Computed values

With rev-vdW-DF2, we obtain for HCO adsorbed on Mo(321) a shortest C–Mo bond length between adsorbate and surface of 2.12 Å, a shortest O–Mo bond length between adsorbate and surface of 2.07 Å, a C–H bond length in the adsorbate of 1.10 Å and a C–O bond length in the adsorbate of 1.44 Å.